Computed values

HISS+SOC run on orthorhombic ZnSbP (I2₁2₁2₁) finished: computed smallest valence-to-conduction band gap at the same k-point = 1.773 eV